Calculated properties

formula & space group & case & functional & remark & ΔBE(Sn 3d) vs. defect-free bulk [eV] \\
\hline
rutile SnO2 & P42/mnm & vacancy of O next to a vacancy of Sn, charge -2, atom: Sn with 6 O at 1.94 to 2.16 Å, 3.0 Å from the defect & HSE06 ΔSCF on r²SCAN geometries & such values missed their lab check, which had only other elements & -1.50 \\